α-cristobalite SiO2(101) with 4.9 single silanols per nm², reaction O-H* + SiMe3Cl → O-SiMe3* + HCl (first ligand exchange), 1.63 nm² cell by r2SCAN+rVV10 → new Si-O bond length in the product 1.67 Å
tetragonal MoSi$_{2}$ (I4/mmm), Sb replacing Si at a stacking fault with (110) fault plane, with a shift of 1/4[1-11] by r2SCAN meta-GGA → Bader charge of Sb at the site nearest the fault plane -0.05 e, d$_{min}$(Sb–X) at the site nearest the fault plane, X = any neighboring atom 2.643 Å, Bader charge of Sb far from the fault -0.04 e, shortest interatomic distance to Sb at a site far from the fault 2.641 Å, relaxation volume far from the fault 9.5 Å^3